Calculated properties

| Crystal | System | Theory | Remark | Result |
|---|---|---|---|---|
| a shorted capacitor of wurtzite Al0.67Sc0.33N (0001) between Mo(110) electrodes | 8 cation planes thick, ordered alloy with zigzag chains of the rarer cation, bcc Mo strained to fit the film, abrupt single-domain model, with Ru in place of the metal of the electrode's first plane at its top interface, at the bottom electrode | r2SCAN+rVV10 | this method missed its lab check; an electrode reconstructed; includes any change in the interface's bonding | change in the electron barrier on polarization switching (pointing away from the electrode minus toward it) -0.30 eV; effective screening length -0.013 Å |
| c-BN | Co_B, charge +1, spin 1/2, about Cs symmetry, nucleus: B with 4 N at 1.55 to 1.56 Å, 2.65 Å from the atom with the most spin, mean of 2 alike | DFT-HSE06 | in a test radical the isotropic part was over 25% off the all-electron value | principal ¹¹B hyperfine value (smallest in size) 5.10 MHz; principal ¹¹B hyperfine value (middle in size) 5.40 MHz; principal ¹¹B hyperfine value (largest in size) 9.32 MHz; core-polarization part of the isotropic ¹¹B hyperfine coupling -0.60 MHz |
| amorphous In-Zn mixed oxide with a molar In-to-Zn ratio of 1:1 | Zn atom (bonded to 4 O; 2.74 Å from the defect) at interstitial H (charge +1; as a hydroxyl; nearest metals In at 2.4 Å, Zn at 2.4 Å, In at 2.7 Å, Zn at 2.7 Å and In at 2.7 Å) | DFT-r2SCAN | such values missed their lab check; a learned potential made the glass | quadrupole coupling C_Q of ⁶⁷Zn -19.4 MHz; field-gradient asymmetry η 0.36 |
| perovskite BaZrO3 with 1 Bi and 1 Li both substituting for Ba per 8 formula units | lowest arrangement found, stress-free, space group P4mm, pseudocubic axes a ≤ b ≤ c | DFT-PBEsol | not checked against measurements | lattice constant a 4.167 Å; lattice constant b 4.167 Å; lattice constant c 4.175 Å; volume per formula unit 72.49 Å³; mean bond angle at the anions that join octahedra 167.6 degrees |
| interstitial H in amorphous In-Sb oxide (In:Sb = 5:1) | mean over sites | HISS | a learned potential made the glass; not checked against measurements | lowest single-hop barrier (charge +1, the proton moves to another O) 0.75 eV |
| a-SiCN:H (21 at.% H, Si46N32C26H28) | reaction Si-C + H2 → Si-H + H-C of one molecule with one Si-C bond, at one 2.03 Å bond picked for a low transition state, with the attacked Si bonded to 2 N and 2 C, and the leaving C to 4 Si at angles of 112°, 121° and 131° to the bond | r2SCAN+rVV10 | not checked against measurements; the glass is a bond-switching model; this glass's gap and easiest reactions may be those of defects | energy of the molecule beside the bond before it reacts (relative to the free gas and the empty glass) 0.05 eV |
| amorphous oxide with a metal composition of In:Ga:Zn = 2:1:3 | O atom (bonded to 3 In and 1 Zn; 3.31 Å from the defect) at an O vacancy holding one H (charge -1; as H on metal; the missing O was bonded to 2 In and 1 Ga; nearest metals In at 1.9 Å, Ga at 1.9 Å, In at 2.4 Å, Zn at 2.6 Å and Zn at 3.3 Å) | DFT-r2SCAN | such values missed their lab check; a learned potential made the glass; it may ionize in a larger cell; metals trap two of the electrons, and in HSE06 such forms are almost never as stable as charge +1 | quadrupole coupling C_Q of ¹⁷O 2.47 MHz; field-gradient asymmetry η 0.71 |
| amorphous In-Ga mixed oxide with a molar In-to-Ga ratio of 1:2 | In atom (neighbours O at 2.05, 2.06, 2.10, 2.18 and 2.27 Å; nearest metal Ga at 3.25 Å; 2.58 Å from the defect) at interstitial H (charge +1; as a hydroxyl; nearest metals Ga at 2.4 Å, In at 2.6 Å, Ga at 3.1 Å, Ga at 3.2 Å and In at 3.2 Å) | DFT-r2SCAN | not checked against measurements; a learned potential made the glass; includes a lasting rearrangement of the glass; without the cell's charged background, about 0.2 eV higher per unit of positive charge; with the core hole its sign may differ | initial-state In 1s binding-energy shift (relative to its element's mean in the defect-free film) 0.21 eV; initial-state In 1s binding-energy shift (relative to the same atom without the defect) 0.42 eV |
| SiO2/Si(110) interface | O atom (bonded to 2 Si at 1.62 to 1.64 Å with an angle of 135°; 3.7 Å from the defect's centre; 0.2 Å into the amorphous SiO2 from the interface) at interstitial H (charge +1; 1.7 Å into the Si from the interface) in a stack | r2SCAN ΔSCF on HSE06 geometries | atoms' shifts narrowly missed their lab check; one small model of the interface | core-level O 1s binding-energy shift (relative to the mean line inside the amorphous SiO2 without the defect) -0.51 eV |
| elementary step Si3H8(ads) → SiH3SiHSiH3(ads) + H(ads) on CO-precovered (5.7 nm⁻²) δ-Ni2Si(100) with Ni termination, indexed in the b < a < c setting | 1.05 nm² cell | RPBE//rev-vdW-DF2 | the layer rearranges into a higher form than its reference, and a lower one may exist; it may split as it lands | activation barrier from the adsorbed reactant 0.66 eV |
| amorphous TiO2 | one triplet O2 molecule | rev-vdW-DF2 on r2SCAN+rVV10 geometries | not checked against measurements; a learned potential made the glass; the search can miss sites where the gas takes an electron or reacts; in some cells what the saddle joins is unconfirmed, or the gas is partly an ion, which semilocal DFT favours, or some of the gas's spin passes to the glass, or the barrier is only a lower bound for its path, or a lower path may be missing, or the top is approximate, as no saddle converged | barrier to permeation (highest point of the easiest path through the glass, relative to the free gas, median over 5 cells) 3.15 eV; barrier to diffusion (highest point of the easiest path through the glass, relative to the lowest site, median over 5 cells) 2.34 eV |
| gaseous PtCl2(PMe3) | name: dichloro(trimethylphosphine)platinum | G0W0@ωB97X-D3(BJ)//ωB97X-D3(BJ) | not checked against measurements | binding energy of occupied level 13 (counted from the highest, with levels of like energy grouped) 13.4 eV; binding energy of occupied level 14 (counted from the highest, with levels of like energy grouped) 14.7 eV; binding energy of occupied level 15 (counted from the highest, with levels of like energy grouped) 15.3 eV; binding energy of occupied level 16 (counted from the highest, with levels of like energy grouped) 16.0 eV; binding energy of occupied level 17 (counted from the highest, with levels of like energy grouped) 16.5 eV; binding energy of occupied level 18 (counted from the highest, with levels of like energy grouped) 19.3 eV |